Calculated properties

Within BEEF-vdW, A15 Mo3Si [Pm-3n] is found to have a formation energy of -0.32 eV/atom. In the lab, it shows a formation enthalpy of -116.5 kJ/mol, or -0.3019 eV/atom (cubic).
Ge2SSe3 [P-1] was studied in LDA (remark: doubtful: it includes the strain energy of another functional's geometry), where its formation energy equals -0.17 eV/atom.
RhAgS₂ [R3m, No. 160] was studied in SCAN, where its formation energy equals -0.43 eV/atom.
Sn3Ge3C4 [R3m] was studied in GGA-PBEsol, where its formation energy equals 0.85 eV/atom.
Lu2InGe [Amm2] was studied in AM05, where its formation energy equals -0.59 eV/atom.
Within r²SCAN, MgHgS2 [Pmc21] is found to have a formation energy of -0.94 eV/atom.
Within GGA-PBEsol, Nb6IrNi [Pm-3] is found to have a formation energy of -0.25 eV/atom.
ordered Si₀.₄Ge₀.₆ [Imma, No. 74] was studied in GGA-PBEsol, where its formation energy equals 0.02 eV/atom.
Cd₂MgSSe₂ [P3m1, No. 156] was studied in WC, where its formation energy equals -0.83 eV/atom.
HfLuSbO₆ [P312, No. 149] was studied in LDA (remark: doubtful: it includes the strain energy of another functional's geometry), where its formation energy equals -3.01 eV/atom.
In5GaAs3Bi3 [P3m1] was studied in r²SCAN, where its formation energy equals -0.16 eV/atom.
Within GGA-PBEsol, Pt₈Re [I4/mmm, No. 139] is found to have a formation energy of -0.06 eV/atom.
Ca2ZnO3 [Pnma] was studied in GGA-PBEsol, where its formation energy equals -2.47 eV/atom.
LiAgF2 [P63/mmc] was studied in PBEsol+D3(BJ) (remark: doubtful: it includes the strain energy of another functional's geometry), where its formation energy equals -1.92 eV/atom.
Within optB88-vdW, WNb₂Si₆ [C222, No. 21] is found to have a formation energy of -0.27 eV/atom.
Within PET-OMAD-S (machine-learned potential), Al₃Ga₄As₃Sb₄ [R3m, No. 160] is found to have a formation energy of -0.19 eV/atom.
Within SG4, AlBaGeF [P4/nmm, No. 129] is found to have a formation energy of -1.71 eV/atom.
NbTiSc₂O₇ [Cm, No. 8] was studied in HSE, where its formation energy equals -3.23 eV/atom.
Within HSE, TaZr₂Si₂ [P4/mbm, No. 127] (remark: doubtful: it includes the strain energy of another functional's geometry) is found to have a formation energy of -0.95 eV/atom.
Al₇Pd₅ [I4mm, No. 107] was studied in HSE, where its formation energy equals -0.79 eV/atom.
HgCP₂ [P2₁/c, No. 14] was studied in HSE (remark: doubtful: it includes the strain energy of another functional's geometry), where its formation energy equals 0.64 eV/atom.
Within HSE, In₂B₃Sb₅ [R3m, No. 160] is found to have a formation energy of 0.37 eV/atom.
MoTa₂Nb [Fm-3m, No. 225] was studied in PET-MAD-S 1.6 (machine-learned potential), where its formation energy equals -0.08 eV/atom.
PbSiO₄ [C222₁, No. 20] was studied in LAK (remark: doubtful: it relaxed to a cell whose proportions differ from the given one's by over 8%), where its formation energy equals -1.83 eV/atom.